compound & symmetry & system & method & remark & result \\
\hline
amorphous InGaZnO4 of low density (4.75 g/cm³) & - & O atom (bonded to 2 In and 1 Ga at 1.83 to 2.14 Å), defect-free, quenched sample 6 & r2SCAN with semicore states & such values missed their lab check; a learned potential made the glass & nuclear quadrupole coupling constant C_Q of ¹⁷O 5.52 MHz \\
c-Si & - & selenium–boron defect pair (Se_Si–B_Si), charge +1, C3v symmetry, atom: the defect's B, with 3 Si and 1 Se as neighbours & DFT-r2SCAN & - & highest single-atom vibrational wavenumber with all other atoms frozen 606 cm⁻¹; Einstein wavenumber along the intermediate principal axis (all other atoms fixed) 602 cm⁻¹; single-atom vibrational frequency in the softest direction with all other atoms frozen 263 cm⁻¹ \\
wurtzite AlN with Ti on 4.17% of the cation sites and C on 4.17% of the anion sites & - & stress-free, one quasi-random Al46Ti2C2N46 cell & DFT-PBEsol & not checked against measurements & lattice parameter a 3.131 Å; c lattice parameter 4.980 Å \\
substitutional Pd on the Ta site in amorphous TaN & - & site-averaged & RPBE on r2SCAN geometries & not checked against measurements; a learned potential made the glass & ΔE_sub, reference: bulk Pd, bulk Ta 1.95 eV \\
NiSi2 & Fm-3m & free-standing 4.97 nm thick (111) film, 48 atomic layers, both faces Si-terminated and cut 0.78 Å above the next Ni layer, 300 K, current along [10-1], by projection on atomic spheres & DFT-r2SCAN & - & relative contribution of atomic layer 7 from the top (silicon) to the ballistic conductance 1.1 %; relative contribution of atomic layer 8 from the top (nickel) to the ballistic conductance 4.3 %; relative contribution of atomic layer 9 from the top (silicon) to the ballistic conductance 1.2 %; relative contribution of atomic layer 10 from the top (silicon) to the ballistic conductance 1.2 %; relative contribution of atomic layer 11 from the top (nickel) to the ballistic conductance 4.1 %; relative contribution of atomic layer 12 from the top (silicon) to the ballistic conductance 1.2 % \\
bare RuAl(110) & - & C atom (in C8H12Pt; bonded to 3 H and C) of reacted Pt(MeCp)Me3 (split into C8H12Pt (on Al and Ru), CH3 (on Al and Ru) and H (on Ru)), coverage 1.00 per nm² & RPBE ΔSCF on r2SCAN+rVV10 geometries & its lab check passed, but had no case like this; other products may be lower & binding energy of the C 1s photoemission line (zero at the Fermi level, calibrated using one measured line) 284.52 eV \\
the gas-phase ion-pair formation e⁻ + Mg(vinyl)Cl → MgCl⁻ + C2H3⁺ + e⁻ & - & - & ωB97M-V//ωB97X-D3(BJ) & not checked against measurements & thermodynamic threshold (T = 0 K) 9.95 eV \\
aqueous H2O2 oxidation of the Ge–H bond in the SiGe model cluster Ge(SiH3)2(OH)–H & - & oxidation by a one-step mechanism, 1 mol dm⁻³ etchant, 3 explicit water molecules added & ωB97M-V/C-PCM//B3LYP-D4 & this method missed its lab check; the change with temperature is unreliable; B3LYP-D4 and ωB97M-V disagree, so the saddle may be misplaced; probably too high, as this functional overestimates saddles with a long O-O bond; ωB97M-V's barriers for Ge and SiGe are far above those from measured etch rates & base-10 logarithm of the per-bond Eyring rate in s⁻¹ at 80 °C and an etchant concentration of 1 mol L⁻¹ -11.6 \\
near-interface Si dangling bond with three O back-bonds at SiO2/Si-strained Si0.75Ge0.25(001) & - & 3.6 Å into the amorphous SiO2 from interface 2, total charge 0, reaction: Si• + HCl → Si-Cl + H & HSE06 + transition-state theory with a kT/h prefactor & one path at one site in one model; the released atom ends up bonded, not free; an end point may not be fully relaxed; not checked against measurements & lg(kf/s⁻¹), ZPE-corrected, at 125 °C 7.0; lg(kf/s⁻¹), ZPE-corrected, at 400 °C 9.6; log10(k_reverse [s⁻¹]) at 125 °C, incl. ZPE -7.9; log10(k_reverse [s⁻¹]) at 400 °C, incl. ZPE 0.8 \\
3C-SiC & - & hydrogen in an interstitial position (H_i), 3C polytype, charge 0, spin 1/2, about Cs symmetry, nucleus: C with 4 Si at 1.89 Å, 5.11 Å from the atom with the most spin & r2SCAN on HSE06 geometries & this charge is never the stable one; the cell is far too small for this state; in a test radical the isotropic part was over 25% off the all-electron value & isotropic HFCC for ¹³C 19.1 MHz; b(¹³C) (where A∥ = a + 2b) 0.06 MHz \\
the gas-phase dissociative ionization e⁻ + ZrCl(OMe) → ZrCl⁺ + OCH3 + 2 e⁻ & - & - & PBE0-D3(BJ)//ωB97X-D3(BJ) & not checked against measurements; a ground state's spin is unsure & thermodynamic threshold (T = 0 K) 11.64 eV \\
the reaction Sc(acac)2* + H* → Sc(acac)* + Hacac* on Al/Sc-terminated Al3Sc(111) & - & Hacac: acetylacetone (enol), acac: acetylacetonate & harmonic transition-state theory on r2SCAN+rVV10//rev-vdW-DF2 & the same calculation in rev-vdW-DF2 missed its lab check on barriers; the saddle is only one stage's, and another may be higher; the barrier may be too low, as DFT didn't follow the whole path; DFT didn't follow the whole path; the saddle is mainly another motion than the bond's breaking & log10(kf/s⁻¹) at 200 °C, per site at unit coverages -18.3; log10(kf/s⁻¹) at 300 °C, per site at unit coverages -12.6; log10(kf/s⁻¹) at 400 °C, per site at unit coverages -8.6; log10 of the reverse reaction rate per site in s⁻¹ at unit coverages and 300 °C 4.1 \\
interstitial H in amorphous In-Ga oxide (In:Ga = 2:1) & - & 180-atom sample no. 2, Fermi level at the conduction band minimum, against ½H2 & HSE06 (relaxed in HSE06) & a learned potential made the glass; not checked against measurements & site-minimum formation energy, charge +1 -1.03 eV; minimum E_form over sites (q = -1, non-hydride structures omitted at q = -1) 1.10 eV \\
α-quartz SiO2 & P3221 & Be on Si's site, net spin 0 μB at charge 0 and 1 μB at charge -1 & DFT-r2SCAN & the spin is unsure; a lower electronic state was found; such values missed their lab check & reorganisation energy λ for q = 0, starting at the q = -1 equilibrium geometry 0.75 eV; reorganisation energy λ for q = -1, starting at the q = 0 equilibrium geometry 4.61 eV \\
amorphous In-Zn-O with In:Zn = 1:2 & - & Zn atom (with a share of the trapped electrons; neighbours O at 1.95, 2.03 and 2.06 Å; nearest metal In at 2.62 Å; 2.6 Å from the defect) at interstitial H (charge -1; as a hydroxyl; nearest metals Zn at 2.5 Å, Zn at 2.5 Å, Zn at 2.6 Å, Zn at 2.6 Å and In at 2.7 Å) & HSE06 on r2SCAN geometries & such values missed their lab check; a learned potential made the glass; it may ionize in a larger cell; metals trap two of the electrons, and in HSE06 such forms are almost never as stable as charge +1 & zinc-67 quadrupolar coupling C_Q 18.8 MHz; quadrupole asymmetry parameter η 0.83 \\
reaction TaH3(Cp)* → TaH3* + (Cp)* on N-terminated ε-TaN(10-11) & - & - & r2SCAN+rVV10//rev-vdW-DF2 & this method puts whole depositions too far uphill & ΔEr (each adsorbed species calculated separately) 0.70 eV \\
CHCO adsorbed on Ir(211) & - & - & optB88-vdW//rev-vdW-DF2 & the same calculation in rev-vdW-DF2 missed its lab check & reaction energy to form it from the gases CH4, H2O and H2 1.96 eV \\
m-HfO2 & - & hydrogen–strontium defect pair (H_i–Sr_Hf), charge -1, C1 symmetry, atom: the defect's H, with 1 O, 1 Hf and 1 Sr as neighbours & DFT-r2SCAN & - & H···O distance to the nearest acceptor that the O–H bond points toward 1.95 Å; O···O separation in the O–H···O contact with the nearest acceptor that the bond faces 2.54 Å; O–H···O bond angle for the closest acceptor that O–H points towards 117 ° \\
OH-terminated amorphous Al2O3 (7.2 OH nm⁻²) & - & reaction O-H* + Mo(MeCp)(CO)2(NO) → O-Mo(CO)2(NO)* + MeCpH (Mo(MeCp)(CO)2(NO) = dicarbonyl(methylcyclopentadienyl)(nitrosyl)molybdenum) at a full inhibitor layer of acetylacetone (enol) (bound by Hacac + OH* → C5H7O2* + H2O; 3.6 per nm²), 1.11 nm² supercell, gas pressure 10 Pa & transition-state theory on r2SCAN+rVV10 & not checked against measurements; a surface atom is drawn up, over an unknown barrier; an unconfirmed saddle; one patch of a glass that a learned potential made; the slab has a lower form; with estimated vibrations & log10 of the net turnover frequency in s⁻¹ at 150 °C, neglecting competing reactions -28.3; log10 of the net turnover frequency in s⁻¹ at 250 °C, neglecting competing reactions -23.4; log10 of the net turnover frequency in s⁻¹ at 350 °C, neglecting competing reactions -20.0 \\
splitting of chemisorbed CHCCHC into adsorbed CHCCC and a hydrogen adatom on Al-terminated θ-CuAl2(001) & - & - & harmonic transition-state theory on RPBE//rev-vdW-DF2 & - & log10 of the reverse reaction rate per site in s⁻¹ at unit coverages and 300 °C 4.5 \\
the gas-phase reaction Si(nBu)F3 → SiHF3 + C4H8 & - & C4H8: 1-butene & r2SCAN-D4//PBE0-D3(BJ) & not checked against measurements & ΔH_rxn at 298 K 139.9 kJ/mol \\
bare Ru(0001) & - & reaction Hf(NMe2)4 → C8H23HfN4* + H* (by C-H scission; Hf(NMe2)4 = tetrakis(dimethylamido)hafnium) at a full inhibitor layer of chlorotrimethylsilane (bound by SiMe3Cl → SiC3H8Cl* + ½ H2; 1.9 per nm²), 1.57 nm² cell & rev-vdW-DF2//r2SCAN+rVV10 & not checked against measurements; an unconfirmed saddle; other bonds change too; the inhibitors move aside, over an unknown barrier & transition-state energy referenced to the reactants at infinite separation -1.37 eV; transition-state destabilization by the inhibitor (positive if raised), inhibited minus uninhibited surface at their respective best sites 1.46 eV \\
Ruddlesden-Popper phase Ca3Zr2O7 & - & (001) film at 0% biaxial strain, space group Cmc21 & DFT-PBEsol & not checked against measurements & calculated electronic band gap 4.00 eV \\
gas-phase reaction Hf(OMe)4(OH2) → Hf(OMe)4 + H2O & - & - & a collision-limit estimate on CCSD(T)//PBE0-D3(BJ) & not checked against measurements & log10 of an upper bound on the high-pressure rate constant in s⁻¹ at 200 °C 12.2; log10 of an upper bound on the high-pressure rate constant in s⁻¹ at 300 °C 12.9 \\